DFT results

We ran HSE06+SOC on electrons in Ca5Ge3 (space group I4/mcm) and found that its Seebeck coefficient at 600 K (doping 1e+18 per cm³) is -21 μV/K, its Seebeck coefficient at 600 K (doping 1e+19 per cm³) is -22 μV/K, its Seebeck coefficient at 600 K (doping 1e+20 per cm³) is -35 μV/K and its Seebeck coefficient at 600 K (doping 1e+21 per cm³) is -41 μV/K. When holes in CaTa4O11 (space group P6322) is calculated with r2SCAN+SOC, the Seebeck coefficient at 600 K (doping 1e+18 per cm³) is 725 μV/K, the Seebeck coefficient at 600 K (doping 1e+19 per cm³) is 527 μV/K, the Seebeck coefficient at 600 K (doping 1e+20 per cm³) is 335 μV/K and the Seebeck coefficient at 600 K (doping 1e+21 per cm³) is 172 μV/K. We ran r2SCAN+SOC on holes in pyrargyrite silver thioantimonite and found that its Seebeck coefficient at 600 K (doping 1e+18 per cm³) is 507 μV/K, its Seebeck coefficient at 600 K (doping 1e+19 per cm³) is 311 μV/K and its Seebeck coefficient at 600 K (doping 1e+20 per cm³) is 135 μV/K. We ran HSE06+SOC on holes in double perovskite Ca2InNbO6 and found that its Seebeck coefficient at 600 K (doping 1e+18 per cm³) is 849 μV/K, its Seebeck coefficient at 600 K (doping 1e+19 per cm³) is 651 μV/K, its Seebeck coefficient at 600 K (doping 1e+20 per cm³) is 453 μV/K and its Seebeck coefficient at 600 K (doping 1e+21 per cm³) is 255 μV/K. We ran HSE06+SOC on electron transport in Ag2CdO4 (space group #141) and found that its Seebeck coefficient at 600 K (doping 1e+18 per cm³) is -708 μV/K, its Seebeck coefficient at 600 K (doping 1e+19 per cm³) is -510 μV/K, its Seebeck coefficient at 600 K (doping 1e+20 per cm³) is -311 μV/K and its Seebeck coefficient at 600 K (doping 1e+21 per cm³) is -116 μV/K. When holes in SrZnOSe (space group #186) is calculated with r2SCAN+SOC, the Seebeck coefficient at 600 K (doping 1e+18 per cm³) is 585 μV/K, the Seebeck coefficient at 600 K (doping 1e+19 per cm³) is 390 μV/K, the Seebeck coefficient at 600 K (doping 1e+20 per cm³) is 215 μV/K and the Seebeck coefficient at 600 K (doping 1e+21 per cm³) is 93 μV/K. When holes in calcium nitride hydride (space group #227) is calculated with r2SCAN+SOC (remark: The holes are so heavy that they may hop rather than move in bands, which the calculation assumes), the Seebeck coefficient at 600 K (doping 1e+18 per cm³) is 850 μV/K, the Seebeck coefficient at 600 K (doping 1e+19 per cm³) is 652 μV/K, the Seebeck coefficient at 600 K (doping 1e+20 per cm³) is 454 μV/K and the Seebeck coefficient at 600 K (doping 1e+21 per cm³) is 259 μV/K. We ran HSE06+SOC on electron transport in HfCoAs (space group #62) and found that its Seebeck coefficient at 600 K (doping 1e+18 per cm³) is -47 μV/K, its Seebeck coefficient at 600 K (doping 1e+19 per cm³) is -49 μV/K, its Seebeck coefficient at 600 K (doping 1e+20 per cm³) is -60 μV/K and its Seebeck coefficient at 600 K (doping 1e+21 per cm³) is -46 μV/K. We ran r2SCAN+SOC on electron transport in Si2SeS3 (space group #8) and found that its Seebeck coefficient at 600 K (doping 1e+18 per cm³) is -618 μV/K, its Seebeck coefficient at 600 K (doping 1e+19 per cm³) is -420 μV/K, its Seebeck coefficient at 600 K (doping 1e+20 per cm³) is -226 μV/K and its Seebeck coefficient at 600 K (doping 1e+21 per cm³) is -75 μV/K. We ran r2SCAN+SOC on holes in YInTeO6 (space group #163) (remark: The holes are so heavy that they may hop rather than move in bands, which the calculation assumes) and found that its Seebeck coefficient at 600 K (doping 1e+18 per cm³) is 871 μV/K, its Seebeck coefficient at 600 K (doping 1e+19 per cm³) is 673 μV/K, its Seebeck coefficient at 600 K (doping 1e+20 per cm³) is 475 μV/K and its Seebeck coefficient at 600 K (doping 1e+21 per cm³) is 277 μV/K. When electron transport in KH4C2PO6 (space group #4) is calculated with HSE06+SOC (remark: The electrons are so heavy that they may hop rather than move in bands, which the calculation assumes), the Seebeck coefficient at 600 K (doping 1e+18 per cm³) is -788 μV/K, the Seebeck coefficient at 600 K (doping 1e+19 per cm³) is -589 μV/K, the Seebeck coefficient at 600 K (doping 1e+20 per cm³) is -391 μV/K and the Seebeck coefficient at 600 K (doping 1e+21 per cm³) is -190 μV/K. We ran HSE06+SOC on electrons in Ca2Sb (space group I4/mmm) and found that its Seebeck coefficient at 600 K (doping 1e+18 per cm³) is -240 μV/K, its Seebeck coefficient at 600 K (doping 1e+19 per cm³) is -350 μV/K, its Seebeck coefficient at 600 K (doping 1e+20 per cm³) is -195 μV/K and its Seebeck coefficient at 600 K (doping 1e+21 per cm³) is -62 μV/K. When electron transport in BiCdO2Cl (space group #11) is calculated with r2SCAN+SOC, the Seebeck coefficient at 600 K (doping 1e+18 per cm³) is -617 μV/K, the Seebeck coefficient at 600 K (doping 1e+19 per cm³) is -420 μV/K, the Seebeck coefficient at 600 K (doping 1e+20 per cm³) is -232 μV/K and the Seebeck coefficient at 600 K (doping 1e+21 per cm³) is -88 μV/K. We ran HSE06+SOC on holes in Ag3BiCd2O6 (space group #12) and found that its Seebeck coefficient at 600 K (doping 1e+18 per cm³) is 740 μV/K, its Seebeck coefficient at 600 K (doping 1e+19 per cm³) is 584 μV/K, its Seebeck coefficient at 600 K (doping 1e+20 per cm³) is 386 μV/K and its Seebeck coefficient at 600 K (doping 1e+21 per cm³) is 186 μV/K. When holes in TaRhGe (space group #62) is calculated with r2SCAN+SOC (remark: The undoped crystal's own electrons and holes change the coefficient by 10 μV/K or more up to 10²¹ per cm³ at 300 K, up to 10²¹ at 600 K and up to 10²¹ at 900 K, and the second set's often at heavier doping and lower temperature too. Those values hang on the overlap, and on giving electrons and holes the same relaxation time. HSE06 gives these bands no gap), the Seebeck coefficient at 600 K (doping 1e+18 per cm³) is 11 μV/K, the Seebeck coefficient at 600 K (doping 1e+19 per cm³) is 12 μV/K, the Seebeck coefficient at 600 K (doping 1e+20 per cm³) is 14 μV/K and the Seebeck coefficient at 600 K (doping 1e+21 per cm³) is 27 μV/K. We ran r2SCAN+SOC on holes in Li3AuO3 (space group #136) and found that its Seebeck coefficient at 600 K (doping 1e+18 per cm³) is 759 μV/K, its Seebeck coefficient at 600 K (doping 1e+19 per cm³) is 561 μV/K, its Seebeck coefficient at 600 K (doping 1e+20 per cm³) is 363 μV/K and its Seebeck coefficient at 600 K (doping 1e+21 per cm³) is 172 μV/K. We ran HSE06+SOC on holes in GaNbF6 (space group #148) and found that its Seebeck coefficient at 600 K (doping 1e+18 per cm³) is 755 μV/K, its Seebeck coefficient at 600 K (doping 1e+19 per cm³) is 556 μV/K, its Seebeck coefficient at 600 K (doping 1e+20 per cm³) is 359 μV/K and its Seebeck coefficient at 600 K (doping 1e+21 per cm³) is 170 μV/K. We ran r2SCAN+SOC on electron transport in HgZnSeS (space group #160) (remark: The undoped crystal's own electrons and holes change the coefficient by 10 μV/K or more up to 10¹⁸ per cm³ at 900 K, and the second set's often at heavier doping and lower temperature too. Those values hang on the gap, and on giving electrons and holes the same relaxation time. r2SCAN usually makes a gap too narrow. HSE06 gives these bands a gap of 1.18 eV) and found that its Seebeck coefficient at 600 K (doping 1e+18 per cm³) is -269 μV/K and its Seebeck coefficient at 600 K (doping 1e+19 per cm³) is -112 μV/K. When holes in Ba3SrMg2Si4O14 (space group #8) is calculated with r2SCAN+SOC (remark: The holes are so heavy that they may hop rather than move in bands, which the calculation assumes), the Seebeck coefficient at 600 K (doping 1e+18 per cm³) is 825 μV/K, the Seebeck coefficient at 600 K (doping 1e+19 per cm³) is 627 μV/K, the Seebeck coefficient at 600 K (doping 1e+20 per cm³) is 428 μV/K and the Seebeck coefficient at 600 K (doping 1e+21 per cm³) is 231 μV/K. We ran r2SCAN+SOC on holes in orthorhombic inverse perovskite Ca3GeO (space group #62) (remark: The undoped crystal's own electrons and holes change the coefficient by 10 μV/K or more up to 10¹⁸ per cm³ at 600 K and up to 10¹⁹ at 900 K, and the second set's often at heavier doping and lower temperature too. Those values hang on the gap, and on giving electrons and holes the same relaxation time. r2SCAN usually makes a gap too narrow. HSE06 gives these bands a gap of 0.65 eV) and found that its Seebeck coefficient at 600 K (doping 1e+18 per cm³) is 346 μV/K, its Seebeck coefficient at 600 K (doping 1e+19 per cm³) is 277 μV/K, its Seebeck coefficient at 600 K (doping 1e+20 per cm³) is 134 μV/K and its Seebeck coefficient at 600 K (doping 1e+21 per cm³) is 51 μV/K. When electron transport in Sr2ZnN2 (space group #139) is calculated with HSE06+SOC, the Seebeck coefficient at 600 K (doping 1e+18 per cm³) is -511 μV/K, the Seebeck coefficient at 600 K (doping 1e+19 per cm³) is -320 μV/K, the Seebeck coefficient at 600 K (doping 1e+20 per cm³) is -184 μV/K and the Seebeck coefficient at 600 K (doping 1e+21 per cm³) is -135 μV/K. When electron transport in PdIn6Ga2O8 (space group #225) is calculated with r2SCAN+SOC, the Seebeck coefficient at 600 K (doping 1e+18 per cm³) is -368 μV/K, the Seebeck coefficient at 600 K (doping 1e+19 per cm³) is -183 μV/K and the Seebeck coefficient at 600 K (doping 1e+20 per cm³) is -61 μV/K. We ran r2SCAN+SOC on electron transport in indium germanate (space group #227) and found that its Seebeck coefficient at 600 K (doping 1e+18 per cm³) is -393 μV/K, its Seebeck coefficient at 600 K (doping 1e+19 per cm³) is -204 μV/K and its Seebeck coefficient at 600 K (doping 1e+20 per cm³) is -66 μV/K. We ran r2SCAN+SOC on electron transport in BaSr2Si3O9 (space group #2) and found that its Seebeck coefficient at 600 K (doping 1e+18 per cm³) is -481 μV/K, its Seebeck coefficient at 600 K (doping 1e+19 per cm³) is -286 μV/K and its Seebeck coefficient at 600 K (doping 1e+20 per cm³) is -115 μV/K.